| compound | symmetry | case | functional | result |
|---|---|---|---|---|
| orthorhombic Pd5IrGeSi2 | Amm2 | under biaxial strain of +3% in the (010) plane | PET-OMAD-S (machine-learned potential) | energy relative to the unstrained cell 11.40 meV/atom; mean in-plane stress, positive in tension 4.376 GPa |
| rhombohedral ordered Sn0.25Si0.25Ge0.5 | R3m | - | GFN1-xTB (tight binding) | volume 25.3 Å³ per atom |